Calculated properties

| Compound | Symmetry | System | Functional | Remark | Result |
|---|---|---|---|---|---|
| amorphous InZnO_x (In/Zn = 1/2) | - | O atom (bonded to 1 In and 3 Zn; 3.67 Å from the defect) at interstitial H (charge +1; as a hydroxyl; nearest metals Zn at 2.4 Å, Zn at 2.5 Å, Zn at 2.5 Å, In at 2.6 Å and Zn at 2.6 Å) | HSE06 on r2SCAN geometries | such values missed their lab check; a learned potential made the glass | quadrupole coupling C_Q of ¹⁷O -2.22 MHz |
| Pd2Si | P-62m | La on Pd's site, the lowest of the inequivalent sites | PBEsol on r2SCAN geometries | not checked against measurements | solution energy (against bulk La and bulk Pd) 0.60 eV |
| a free-standing (112) film of 8 cation layers cut from tetragonal (P42/nmc) HfO2 | - | indexed on a 3.6 × 3.6 × 5.2 Å cell, with 1 × (3 O replaced by 2 N) on each face per 36 Å² cell | r2SCAN+rVV10 | not checked against measurements; it may have no barrier to the lower form; only metastable | mean bond length in cation layer 1 (counted from the surface, mean of both faces) 2.058 Å; mean bond length in cation layer 2 (counted from the surface, mean of both faces) 2.146 Å; mean bond length in cation layer 3 (counted from the surface, mean of both faces) 2.157 Å; mean bond length in cation layer 4 (counted from the surface, mean of both faces) 2.113 Å |
| Al(CH$_3$)$_3$* on CH$_3$-precovered Rh(211), 7.5 CH$_3$ nm⁻² | - | lateral cell area: 1.07 nm² | r2SCAN+rVV10//rev-vdW-DF2 | the same calculation in rev-vdW-DF2 missed its lab check on clean surfaces; an adsorbed state may be short-lived; it may split as it lands; the slab's lower magnetic state isn't used; it binds differently on the clean surface | change in adsorption energy from the clean surface (positive if weaker) 2.28 eV |
| Zn4SeS3 | P-43m | Bi on S's site, an ordered alloy | r²SCAN | this charge state isn't settled | Bader charge of the Bi atom (defect charge +5) 1.26 e; Bader charge of the Bi atom (defect charge +2) 0.16 e; Bader charge of the Bi atom (defect charge +1) -0.10 e; Bader charge of the Bi atom (defect charge 0) -0.35 e; Bader charge of the Bi atom (defect charge -1) -0.58 e |
| Al3Hf | I4/mmm | free-standing 0.94 nm thick (112) film, D022 structure, 4 atomic layers | r²SCAN | - | relaxed interlayer spacing (layers 1 and 2 from the top) 2.328 Å; relaxed interlayer spacing (layers 2 and 3 from the top) 2.362 Å; relaxed interlayer spacing (layers 3 and 4 from the top) 2.328 Å |
| the reaction ZrI4* + AlCl3* → AlCl3I* + ZrI3* on Al-terminated D023-ZrAl3(110) | - | - | r2SCAN+rVV10//rev-vdW-DF2 | this method puts whole depositions too far uphill | reaction energy (each species adsorbed separately) 1.29 eV |
| distorted, bare (100) slab of cubic TaN | - | O atom (bonded to H and C, and to Ta of the surface) of intact adsorbed CF3COOH, at a coverage of 0.65/nm² | r2SCAN ΔSCF on r2SCAN+rVV10 geometries | its lab check passed, but had no case like this; the thin slab distorts; the surface is metastable, as it has a lower form; the slab is probably too thin, so it may be 0.4 eV off | core-level O 1s binding energy (from the Fermi level, calibrated to one measured line) 533.35 eV |
| 4H-CSi | P6$_3$mc, No. 186 | Be$_{Si}$–Al$_{Si}$, 4H polytype, charge 0, spin 1/2, on the hexagonal site of Si and the quasi-cubic site of Si, about Cs symmetry, nucleus: C with 1 Be at 1.80 Å and 3 Si at 1.87 to 1.89 Å, 3.16 Å from the atom with the most spin | PBEsol on HSE06 geometries | the ground state is unsure; a mean over unlike nuclei or directions; may be spin-contaminated; rough, as it's sensitive to the k-mesh | isotropic ¹³C hyperfine coupling a 3.67 MHz; axial ¹³C hyperfine coupling b (A∥ = a + 2b) -0.69 MHz |
| NH$_2$/H-terminated Si(100)-(2×1) (one of each per dimer, all NH$_2$ on the same side of the dimer row) | - | band of the antisymmetric N-H stretch of NH2 bonded to Si (3 modes per cell) at the reacting site before the step N-H* + SiMe3(NMe2) → N-SiMe3* + HNMe2, A$_{cell}$ = 1.2 nm² | GGA-PBEsol | not checked against measurements | infrared intensity (per cell, field normal to the surface) 2.4 km/mol |
| amorphous GaZnO_x (Ga/Zn = 1/1) | - | O atom (bonded to 2 Ga and 1 Zn; 3.25 Å from the defect) at interstitial H (charge +1; as a hydroxyl; nearest metals Ga at 2.3 Å, Ga at 2.3 Å, Zn at 2.4 Å, Ga at 2.7 Å and Zn at 3.0 Å) | HSE06 on r2SCAN geometries | such values missed their lab check; a learned potential made the glass; includes a lasting rearrangement of the glass | quadrupole coupling C_Q of ¹⁷O 6.73 MHz |
| SiO$_2$(101) (α-cristobalite, single SiOH: 4.9 nm⁻²) | - | C atom (in a molecule with no bond to the surface; bonded to O and 3 C) of intact adsorbed tBuOH, at a coverage of 0.61/nm² | r2SCAN ΔSCF on r2SCAN+rVV10 geometries | its lab check passed, but had no case like this | core-level C 1s binding energy (from the vacuum level of the adsorbate-free surface, calibrated to one measured line) 292.47 eV |
| hafnon (HfO$_4$Si) | - | Ti$_{Hf}$–Al$_{Si}$, charge +2, spin 3/2, about C1 symmetry, nucleus: Si with 4 O at 1.60 to 1.66 Å, 3.52 Å from the atom with the most spin | r2SCAN on HSE06 geometries | the isotropic part lacks core polarization | isotropic ²⁹Si hyperfine coupling a 12.7 MHz; axial ²⁹Si hyperfine coupling b (A∥ = a + 2b) -0.23 MHz |
| freestanding ZrO$_2$ membrane with (-111) faces and 6 cation layers, derived from the monoclinic P21/c polymorph | - | no surface passivation, In incorporated mid-film on Zr sites, 2 per 44 Å² cell along with 1 oxygen vacancy | LDA on r2SCAN+rVV10 geometries | not checked against measurements | solution energy (taking up bixbyite In2O3 and giving off monoclinic ZrO2) 1.051 eV per In; magnitude of the change on doping in the vacuum-level step 0.12 eV |
| ordered Hf$_{0.5}$Zr$_{0.5}$O$_2$ | Pc, No. 7 | F$_{O}$–Al$_{Zr}$, polar orthorhombic phase, Hf and Zr in alternate (001) planes, charge -1, spin 1/2, on the O site with 1 Hf and 2 Zr at a mean 2.11 Å, about C1 symmetry, nucleus: O with 2 Zr at 2.11 to 2.31 Å and 2 Hf at 2.13 to 2.18 Å, 2.31 Å from the atom with the most spin | DD-PBE0 on HSE06 geometries | - | isotropic ¹⁷O hyperfine coupling a -8.46 MHz; axial ¹⁷O hyperfine coupling b (A∥ = a + 2b) -6.17 MHz; quadrupole coupling eQVzz/h of ¹⁷O -1.03 MHz; net spin on the atom (in its Voronoi cell) 0.079 electrons |
| hydroxylated m-ZrO$_2$(-111) at a bridging OH coverage of 4.5 nm⁻² | - | surface O atom (bonded to 3 Zr, and to Ti of the adsorbate; 0.8 Å below the adsorbate-free surface's top heavy atom) beside the adsorbed product of the step O-H* + TiCl4 → O-TiCl3* + HCl, at a coverage of 0.75/nm² | HSE06 ΔSCF on r2SCAN+rVV10 geometries | its lab check passed, but had no case like this; the product may have lower forms | core-level O 1s binding energy (from the vacuum level of the adsorbate-free surface, calibrated to one measured line) 534.92 eV; core-level O 1s binding-energy shift (relative to the substrate's own line) 0.28 eV |
| amorphous multicomponent oxide with In, Ga and Zn cations in a mole ratio of 1:1:4 | - | O atom (of those within 4 Å) whose 1s level changes most at an O vacancy (charge 0) | LAK with a full core hole on r2SCAN geometries | such values missed their lab check; a learned potential made the glass; some sites may ionize in a larger cell; some sites include a lasting rearrangement of the glass | shift of the onset of the O K-edge absorption (relative to the same atom without the defect, highest of 25 sites) 0.84 eV; scatter (1σ) of the shift of the onset of the O K-edge absorption (over 25 sites) 0.32 eV; shift of the onset of the O K-edge absorption (relative to the same atom without the defect, mean over the 5 sites where it's bonded to 1 Ga and 3 Zn) -0.18 eV; shift of the onset of the O K-edge absorption (relative to the same atom without the defect, mean over the 3 sites where it's bonded to 2 In and 2 Zn) -0.11 eV; shift of the onset of the O K-edge absorption (relative to the same atom without the defect, mean over the 3 sites where it's bonded to 1 In, 1 Ga and 2 Zn) -0.22 eV; shift of the onset of the O K-edge absorption (relative to the same atom without the defect, mean over the 5 sites where it's bonded to 4 Zn) -0.31 eV |
| a-HfO$_2$ between two TiN(111) contacts (5.2 extra O/nm²) | - | O atom (bonded to 3 Hf at 2.02 to 2.17 Å; 3.8 Å into the amorphous HfO2 from the electrode's outer plane) in a stack | LAK ΔSCF on r2SCAN geometries | atoms' shifts narrowly missed their lab check; one small model of the interface; the stack has a lower, rebuilt form; the shift's zero is unsure by a few tenths of an eV | core-level O 1s binding-energy shift (relative to the mean line 3 to 5.5 Å from the metal in the amorphous HfO2) -0.25 eV |
| ordered Ga$_{0.5}$Al$_{0.5}$Sb | P-4m2, No. 115 | Cl$_{Sb}$, alloy with an ordered atomic arrangement | r2SCAN+rVV10 with HSE06 band edges | spin-orbit coupling matters here, and is left out | transition level above valence band (+2/0) 0.64 eV; transition level below conduction band (+2/0) 0.46 eV |
| the first transition state in the aqueous cleavage of the Si-N bond of Si(NH2)2(OH)-NHSiH3 (a cluster model of silicon nitride) by H3PO4 | - | no further explicit waters, etchant at 1 mol/L, associative path; at this point: Si-O forms and H transfer | B3LYP-D4/C-PCM | - | Si-N distance (bond to the leaving group) 1.692 Å; magnitude of the imaginary frequency 60 cm-1; Si-O distance (forming bond) 2.609 Å; angle between the forming bond and the bond to the leaving group 79 degrees |
| amorphous multicomponent oxide with In, Ga and Zn cations in a mole ratio of 4:1:1 | - | O atom (bonded to 3 In and 1 Ga; 3.92 Å from the defect) at an O vacancy with one H 4.1 Å away (charge -1; as H on metal; the missing O was bonded to 3 In and 1 Ga; the metals nearest to the vacant site are In at 1.6 Å, In at 1.7 Å, In at 2.5 Å, In at 3.3 Å and In at 3.4 Å) | r²SCAN | not checked against measurements; a learned potential made the glass; it may ionize in a larger cell; metals trap two of the electrons, and in HSE06 such forms are almost never as stable as charge +1; without the cell's charged background, about 0.2 eV higher per unit of positive charge; with the core hole its sign may differ | initial-state O 1s binding-energy shift (relative to its element's mean in the defect-free film) 0.21 eV; initial-state O 1s binding-energy shift (relative to the same atom without the defect) 0.16 eV |
| hydrogen-passivated Si$_{0.5}$Ge$_{0.5}$(100)-2×1 surface with a single H bonded to every dimer atom | - | etch step (*Ge)(*Si)SiF2 + HF(g) + H2O(g) → (*Ge)SiF3 + *SiH + H2O(g) (HF breaking the Si-Si back bond, with H2O as the proton's relay; once the site has reacted with 1 HF), at the Si coordinated before reaction to two F (1.60, 1.61 Å), one Si (2.35 Å) and one Ge (2.39 Å), the 2.35 Å bond breaking, 1.22 nm² cell | r2SCAN+rVV10 | one random arrangement of the alloy | change in the cell's outward dipole (at the transition state, from the surface before the step) 0.27 e Å; Hirshfeld charge of the reacting F atom (at the transition state) -0.20 e; Hirshfeld charge of the reacting O atom (at the transition state) -0.07 e; change in the cell's outward dipole (after the step, with any gaseous product gone, from the surface before the step) -0.07 e Å |
| hydroxylated α-Al$_2$O$_3$(0001) surface bearing 5.1 terminal and 5.1 bridging OH per nm² | - | reaction O-H* + ZrCp(NMe2)3 → O-Zr(C5H5)(NMe2)2* + HNMe2 (first ligand exchange), lateral cell area of 1.37 nm² | r2SCAN+rVV10 | - | zero-point correction to the adsorption energy before reaction 0.05 eV |
| Si$_3$N$_4$(0001) (beta phase) with surface concentrations of 6.0 × 10¹⁴ F/cm² and 6.0 × 10¹⁴ NH/cm² | - | ligand transfer F* + HBr → Br* + HF, which hands Br to a top Si atom (originally bonded to 3 N and 1 F), A = 1.50 nm² per surface cell | RPBE//r2SCAN+rVV10 | r2SCAN+rVV10 missed its lab check on barriers | activation barrier (from the adsorbed state) 2.16 eV; transition-state energy (relative to the separated reactants) 2.26 eV; reverse barrier (from the adsorbed products) 1.39 eV; overall barrier (largest rise from any state to a later one, desorption included) 2.26 eV |